Computed values

Task: estimate the RPBE result for a single tantalum atom adsorbed on the Si-terminated (10-12) facet of TaSi2 in the C40 structure (ideal cut, lowest-energy termination) (remark: not checked against measurements; its lowest form is Ta on Si's site plus Si adatom; uses lower magnetic states in which it wasn't relaxed; this ideal face wouldn't be stable in equilibrium).
Answer: ΔEf^eff vs. stoichiometric bulk at 300 °C 1.39 eV